Computed values

DFT-r2SCAN run on cubic V₁₆Ta₅Zr₃ (P4̄3m), without spin polarization finished: ΔE_f = -0.02 eV per atom
DFT-r2SCAN run on NbCoSi (Pnma) finished: ΔE_f = -0.69 eV per atom
r2SCAN+rVV10 run on Li3InCl6 (Fmmm) finished: ΔE_f = -1.85 eV per atom
DFT-r2SCAN run on triclinic TcTiLaKO₆ (P1) finished: ΔE_f = -2.80 eV per atom